Calculations on cubic intermetallic YAl (110) (space group Pm-3m, cubic) (5.0 Å film) with HSEsol (remark: doubtful: it includes the strain energy of another functional's geometry) yield a γ_surf of 1.23 J/m². With GGA-PBEsol, we obtain for orthorhombic intermetallic BaSr₂Pd (001) (space group Cmcm, orthorhombic) (5.2 Å film) a γ_surf of 0.43 J/m². With HSE, we obtain for Ti(Nb) (site 3 of 3) in monoclinic intermetallic TaNb₅Mo₆ (space group C2/m, monoclinic) (1 in 10) (remark: doubtful: it includes the strain energy of another functional's geometry) an energy of substitution of 0.37 eV. Calculations on a (001) slab of tetragonal Cu₄MnSe₄ (copper manganese selenide) (space group I-42m, tetragonal) (16.7 Å film) with r²SCAN yield a calculated band-gap energy of 0.00 eV. With HSE, we obtain for monoclinic intermetallic Mg₂LaPt₂ (space group P2/m, monoclinic) a DOS near EF (about ±0.4 eV) of 0.422 states/eV per atom. With HSE, we obtain for a (100) slab of tetragonal ScAlGe (scandium aluminum germanide) (space group P4/nmm, tetragonal) (15.4 Å film) an E_vac − EF of 3.94 eV. With HSE, we obtain for omega-Ti (10-11) (20.5 Å film) a DOS near EF (about ±0.2 eV) of 0.568 states/eV per atom. With DFT-LDA, we obtain for Va(Cd)[0] (site 2 of 3) in orthorhombic Rb₂Cd₅As₄ (rubidium cadmium arsenide) (space group Cmcm, orthorhombic) (44-atom cell) a calculated ε(lowest unoccupied) − ε(highest occupied) of 0.000 eV. Calculations on V2Ru3Ge2 (space group R3m) with HSE yield a calculated Eg^dir of 1.533 eV. Calculations on Ga substituting for Zn in Cu2ZnSiS4 (space group Pmn21) (1 in 4) with GGA-PBEsol yield an energy of substitution of 1.40 eV. Calculations on Ga(B) in rhombohedral Pt₃B₂ (platinum boride) (space group R-3c, rhombohedral) (1 in 16) with AM05 yield a DOS near EF (about ±0.4 eV) of 0.160 states/eV per atom. With r2SCAN+SOC, we obtain for a neutral Si-on-Ti antisite in TbTiSi (space group P4/nmm) (24-atom cell) (remark: doubtful) a DOS near EF (about ±0.4 eV) of 0.873 states/eV per atom, a M_tot per cell of 47.13 Bohr magnetons, a largest local magnetic moment (spin contribution) of 5.995 Bohr magnetons and a maximum absolute site-resolved orbital moment m_orb of 0.384 Bohr magnetons. With r²SCAN, we obtain for Ta3NbCo4P4 (space group Pm) an average distance d_avg from Ta to the 13 nearest atoms of 2.735 Å and an average distance d_avg from Nb to the 13 nearest atoms of 2.741 Å. With r2SCAN+SOC, we obtain for Nᵢ[0] in rhombohedral ordered W₀.₈₇₅Mo₀.₁₂₅ (space group R-3m, rhombohedral) (32-atom cell, W-rich) (remark: doubtful: it includes the strain energy of another functional's geometry) an E_f of 1.34 eV. With rVV10, we obtain for orthorhombic Ag₂AsSe₃ (space group Imm2, orthorhombic) a DOS near EF (about ±0.2 eV) of 0.476 states/eV per atom. Calculations on Va(Ir)[0] in tetragonal Ba₂IrAgN (barium iridium silver nitride) (space group P4/mmm, tetragonal) (30-atom cell) with r²SCAN yield a DOS near EF (about ±0.4 eV) of 0.460 states/eV per atom.